DFT results

We ran r2SCAN+rVV10 on tetragonal rubidium tetrafluoroaluminate (100)/hexagonal molybdenum ditelluride (0001) and found that its work of separation W<sub>sep</sub> is 0.242 J/m², its shortest film–substrate distance is 3.31 Å and its interface dipole is -0.277 eV.
When a film of hexagonal titanium(10-10) on rhombohedral gallium fluoride (10-14), fit 4 is calculated with r2SCAN+rVV10 with HSE06 band edges (remark: this method failed a lab check: a barrier's change between two metals on one substrate), the n-type Schottky barrier is 1.18 eV and the p-type Schottky barrier is 6.58 eV.
When tetragonal lanthanum fluorosulfide (001) covered by tetragonal AgLaOS(102) is calculated with r2SCAN+rVV10 with HSE06 band edges, the VBO (AgLaOS relative to LaSF) is 0.878 eV and the CBO (AgLaOS relative to LaSF) is 0.918 eV.
We ran DFT (r2SCAN) on the Hf<sub>3</sub>Sr/a-ZrO<sub>2</sub> interface (remark: a learned potential made the glass) and found that its vacuum work function of the separated metal slab is 2.79 eV and its unrelaxed work of adhesion is 3.22 J/m².
We ran r2SCAN+rVV10 on Fm-3m HfN(100) on Fm-3m RbI(100) and found that its shortest film–substrate distance is 3.40 Å and its interface dipole is 0.665 eV.
We ran r2SCAN+rVV10 on hexagonal tantalum disilicide (0001)/cubic tantalum(110), fit 3 and found that its work of separation W<sub>sep</sub> is 5.25 J/m², its shortest film–substrate distance is 2.62 Å and its interfacial contact potential is -0.757 eV.
We ran r2SCAN+rVV10 on orthorhombic BaPd(010)/rhombohedral strontium cyanamide (01-12) (remark: this method failed a lab check: work of separation) and found that its work of separation W<sub>sep</sub> is 0.418 J/m².
When cubic V<sub>3</sub>Sb(100)/orthorhombic germanium monosulfide (100), fit 2 is calculated with r2SCAN+rVV10, the shortest film–substrate distance is 2.31 Å and the interface dipole is -0.845 eV.
We ran r2SCAN+rVV10 with HSE06 band edges on Fm-3m CdF2(110) on Fd-3m Si(110), fit 2 and found that its VBO (CdF<sub>2</sub> relative to Si) is -4.52 eV and its CBO (CdF<sub>2</sub> relative to Si) is -0.408 eV. In the lab, the interface of Si with CdF2 shows a conduction band offset of 0.6 eV (Si's edge is the higher, film, across a thin CaF2 layer on Si(111), XPS).
We ran r2SCAN+rVV10 on P6/mmm TaB2(10-11) on C2/m BaBiO3(10-1) (remark: this method failed a lab check: work of separation) and found that its work of separation W<sub>sep</sub> is 2.97 J/m².
When Ca<sub>5</sub>As<sub>4</sub>P<sub>4</sub> in C2/m is calculated with DFT (r2SCAN), the compression modulus is 51 GPa.
We ran r2SCAN+rVV10 on P42/mnm RuO2(100) on Pm-3n Nb3Au(110) and found that its work of separation W<sub>sep</sub> is 5.47 J/m², its shortest film–substrate distance is 2.01 Å and its interfacial contact potential is 1.67 eV.
When Sn in the Cu matrix (T = 500 K) is calculated with DFT (r2SCAN), the grain-boundary segregation free energy ΔG<sub>seg</sub> is -0.620 eV, the segregation energy at the most favorable site is -1.01 eV and the misfit volume ΔV is 10.6 Å^3.
When Im-3m Ta(110) on Pmc21 AlInN2(100) [wurtzite (11-20)], fit 2 is calculated with r2SCAN+rVV10 with HSE06 band edges (remark: this method failed a lab check: a barrier's change between two metals on one substrate), the n-type Schottky barrier is 0.211 eV and the p-type Schottky barrier is 2.30 eV.
When cubic niobium(111)/trigonal lanthanum oxysulfide (0001) is calculated with r2SCAN+rVV10 (remark: this method failed a lab check: work of separation), the work of separation W<sub>sep</sub> is 1.78 J/m².
When cubic strontium zirconate (100) covered by cubic HfPdSn(100) is calculated with r2SCAN+rVV10 with HSE06 band edges, the VBO (HfPdSn relative to SrZrO<sub>3</sub>) is 3.75 eV and the CBO (HfPdSn relative to SrZrO<sub>3</sub>) is -0.517 eV.